Calculations on the model's 11 O atoms bonded to two Al and one In in the amorphous Al2O3 in a stack of Al₂O₃/In₀.₅Ga₀.₅As(001) with the substrate ending in a cation plane with PBEsol on HSE06 geometries (remark: atoms' shifts narrowly missed their lab check; one small model of the interface; the alloy is an ordered stand-in) yield a mean initial-state O 1s binding-energy shift (relative to the mean line inside the amorphous Al2O3) of 0.12 eV, a lowest initial-state O 1s binding-energy shift (relative to the mean line inside the amorphous Al2O3) of -0.16 eV and a highest initial-state O 1s binding-energy shift (relative to the mean line inside the amorphous Al2O3) of 0.74 eV.